1. La2In in P63/mmc, hexagonal, (0001)-plane biaxial strain: +2%: PBE density of electronic states g(E) within roughly 0.2 eV on either side of the Fermi level 1.650 states/eV per atom
2. InGa3Al2N6 in Cm: PBEsol cell volume per atom 11.7 A^3/atom